First-principles data

clean Cu(111) vs. SiOCH modelled as methylated a-SiO$_{2}$ with 2.8 Si-CH$_{3}$/nm² and 1.4 OH/nm², initial uptake of HfCl4 after the inhibitor acetylacetone (enol) (100 Pa; a layer with a one-molecule gap in each cell wherever it stays), 10 Pa precursor partial pressure by transition-state theory on rev-vdW-DF2//r2SCAN+rVV10 (no better than guessing on published processes) (remark: this method missed its lab check on sticking probabilities; first steps on ideal surfaces, not a film's selectivity; one patch of a glass that a learned potential made; the limits are for a further step that takes 1 s or no time; the slab may have a lower form; this approach missed its lab check on selectivity; uptake on Cu(111) may be too high) -> lower limit of log10 r$_{uptake}$(Cu(111)) − log10 r$_{uptake}$(SiOCH) at 150 °C -7.3, lower limit of log10 r$_{uptake}$(Cu(111)) − log10 r$_{uptake}$(SiOCH) at 250 °C -8.1, lower limit of log10 r$_{uptake}$(Cu(111)) − log10 r$_{uptake}$(SiOCH) at 350 °C -8.7, upper limit of the common logarithm of the uptake rate on Cu(111) divided by that on SiOCH, 150 °C 1.5, upper limit of the common logarithm of the uptake rate on Cu(111) divided by that on SiOCH, 250 °C 2.0, upper limit of the common logarithm of the uptake rate on Cu(111) divided by that on SiOCH, 350 °C 2.3